DFT results

With DD-r2SCAN, we obtain for the Si(i) defect in beta-silicon nitride (net magnetization 0 μB (q = 0), 1 μB (q = -1)) (remark: the spin is unsure; a lower electronic state was found; such values missed their lab check) a vertical PL energy, conduction band electron captured by the defect at q = 0 of 0.77 eV, a vertical defect-to-conduction-band transition energy, initial charge -1 of 3.69 eV, a vertical emission energy for radiative capture of a hole by the defect in charge state -1 of 3.26 eV and an E_opt (vertical), hole photoionization to the valence band from charge 0 of 6.18 eV. With HISS, we obtain for the V(O)–Nb(Hf) pair in m-hafnium oxide (at the O site with 4 Hf neighbors (average distance 2.20 Å), spin moment 0 μB in the +1 charge state and 1 μB in the 0 charge state) (remark: the host also self-traps holes; such values missed their lab check) a vertical emission energy for radiative capture of a hole by the defect in charge state 0 of 3.47 eV and an E_opt (vertical), hole photoionization to the valence band from charge +1 of 5.23 eV. With r2SCAN, we obtain for the F(i) defect in gallium nitride (net magnetization 1 μB (q = 0), 0 μB (q = -1)) (remark: one charge is never the lowest (negative U); such energies were too low in their lab check) a vertical PL energy, conduction band electron captured by the defect at q = 0 of 0.31 eV and an E_opt (vertical), hole photoionization to the valence band from charge 0 of 2.05 eV. Calculations on the V(Si)–C(Si) pair in silicon (net magnetization 1 μB (q = +1), 0 μB (q = 0)) with HISS (remark: the spin is unsure; may be a broken-symmetry spin state; such values missed their lab check) yield a vertical PL energy, conduction band electron captured by the defect at q = +1 of 0.94 eV, a vertical defect-to-conduction-band transition energy, initial charge 0 of 1.29 eV, a vertical emission energy for radiative capture of a hole by the defect in charge state 0 of 0.14 eV and an E_opt (vertical), hole photoionization to the valence band from charge +1 of 0.48 eV. Calculations on the Si(i) defect in quartz (silica) [P3_221, No. 154] (net magnetization 1 μB (q = +3), 0 μB (q = +2)) with r2SCAN (remark: one charge is never the lowest (negative U); an unsure charge correction; such energies were too low in their lab check) yield a vertical PL energy, conduction band electron captured by the defect at q = +3 of 4.07 eV and an E_opt (vertical), hole photoionization to the valence band from charge +3 of 2.54 eV. Calculations on the Au(i) defect in 4H-silicon carbide (total spin moment of 1 μB in the +2 charge state and 0 μB in the +1 charge state, with a metastable structure in the +1 charge state) with DD-r2SCAN (remark: such values missed their lab check) yield a vertical PL energy, conduction band electron captured by the defect at q = +2 of 2.54 eV, a vertical defect-to-conduction-band transition energy, initial charge +1 of 3.18 eV, a vertical emission energy for radiative capture of a hole by the defect in charge state +1 of 0.32 eV and an E_opt (vertical), hole photoionization to the valence band from charge +2 of 0.97 eV. With HSE06, we obtain for the Rh(Al) defect in alpha-alumina [R-3c, No. 167] (net magnetization 2 μB (q = +2), 1 μB (q = +1)) (remark: such energies were too low in their lab check) a vertical PL energy, conduction band electron captured by the defect at q = +2 of 6.81 eV and an E_opt (vertical), hole photoionization to the valence band from charge +2 of 1.31 eV. With r2SCAN, we obtain for the V(Si) defect in zinc-blende Si0.5Ge0.5 [F-43m, No. 216] (alloy with ordered site occupancy, spin-only moment 2 μ_B at charge state 0, 3 μ_B at charge state -1, higher-energy metastable configuration at charge state 0) (remark: the spin is unsure; such energies were too low in their lab check) a vertical PL energy, conduction band electron captured by the defect at q = 0 of 0.50 eV, a vertical defect-to-conduction-band transition energy, initial charge -1 of 0.58 eV, a vertical emission energy for radiative capture of a hole by the defect in charge state -1 of 0.19 eV and an E_opt (vertical), hole photoionization to the valence band from charge 0 of 0.27 eV. With r2SCAN, we obtain for the Ag(Zn) defect in zinc oxide (net magnetization 1 μB (q = 0), 0 μB (q = -1)) (remark: such energies were too low in their lab check) a vertical PL energy, conduction band electron captured by the defect at q = 0 of 0.19 eV and an E_opt (vertical), hole photoionization to the valence band from charge 0 of 1.07 eV. Calculations on the C(O) defect in beta-gallium oxide [C2/m, No. 12] (at the O site with 3 Ga neighbors (average distance 1.87 Å), spin moment 1 μB in the +1 charge state and 0 μB in the 0 charge state) with r2SCAN (remark: one charge is never the lowest (negative U); such energies were too low in their lab check) yield a vertical PL energy, conduction band electron captured by the defect at q = +1 of 0.55 eV and a vertical defect-to-conduction-band transition energy, initial charge 0 of 2.99 eV. Calculations on the Rh(Zr) defect in monoclinic zirconia [P2_1/c, No. 14] (net magnetization 3 μB (q = +2), 2 μB (q = +1)) with r2SCAN (remark: the same atoms are lower as another defect; such energies were too low in their lab check) yield a vertical PL energy, conduction band electron captured by the defect at q = +2 of 3.42 eV. With HISS, we obtain for the Fe(C) defect in carbon [Fd-3m, No. 227] (net magnetization 1 μB (q = +1), 0 μB (q = 0)) (remark: such values missed their lab check) a vertical PL energy, conduction band electron captured by the defect at q = +1 of 5.32 eV, a vertical defect-to-conduction-band transition energy, initial charge 0 of 5.45 eV, a vertical emission energy for radiative capture of a hole by the defect in charge state 0 of 0.57 eV and an E_opt (vertical), hole photoionization to the valence band from charge +1 of 0.70 eV.